- clean (001) face of TiSi2 in the C54 structure, surface Si atom (bonded to 4 Ti and Si, and to Hf of the adsorbate; level with the adsorbate-free surface's top heavy atom; one of 2 alike) beside intact adsorbed Hf(NMe2)4, adsorbed at a surface density of 0.64 × 10¹⁴ per cm²: r²SCAN+rVV10 (remark: the thin slab distorts; the surface is metastable, as it has a lower form) shortest bond length Si-Ti 2.55 Å, longest bond length Si-Ti 2.84 Å, bond length Si-Si 2.57 Å, bond length Si-Hf (to the adsorbate) 2.85 Å